We ran transition-state theory on ωB97M-V//r2SCAN+rVV10 on the reaction Zn(CH3)2(g) → ZnCH3* + CH3* (dissociative adsorption; ZnCH3 goes to the As atom and CH3 to the Ga atom) at two top atoms that surface each other across a trough (bare Ga and bare As) on clean GaAs(110) surface (periodic surface cell, 1.35 nm²) (remark: r2SCAN+rVV10 missed its lab check on barriers) and found that its log rate (base 10, s⁻¹ per free site) with the gas at 1 Torr as the initial state, at 700 °C is 4.5, its log₁₀ of the first-order rate constant for reaction from the adsorbed state, in s⁻¹, at 400 °C is 11.8, its log₁₀ of the first-order rate constant for reaction from the adsorbed state, in s⁻¹, at 550 °C is 11.9 and its log₁₀ of the first-order rate constant for reaction from the adsorbed state, in s⁻¹, at 700 °C is 12.0.
We ran harmonic transition-state theory on r2SCAN+rVV10//rev-vdW-DF2 on the reaction CH2C(O)CHCC(C)CC* → CHC(O)CHCC(C)CC* + H* on Ru(10-11) (remark: the same calculation in rev-vdW-DF2 missed its lab check on barriers) and found that its log10 of the forward rate constant in s⁻¹ at 200 °C is 8.6, its log10 of the forward rate constant in s⁻¹ at 300 °C is 9.3, its log10 of the forward rate constant in s⁻¹ at 400 °C is 9.9 and its log₁₀(k_−1/s⁻¹), reverse step, per site with θ = 1 for each reacting adsorbate, T = 300 °C is 6.9.